We ran DFT (PBEsol) on TiVSi₄ (space group F222, no. 22) ((100) biaxial strain, ε = -1%) and found that its volume is 12.9 Å³ per atom. When 3R-NbS₂ (space group R3m, no. 160) (strained +0.75% in shear between [0001] and [112̄0]) is calculated with DFT-LDA, the density of states within about 0.2 eV of the Fermi level is 0.842 states/eV per atom, the mean Fermi velocity is 2.640 10⁵ m/s, the energy relative to the unstrained cell is 0.036 meV/atom and the shear stress is 0.090 GPa.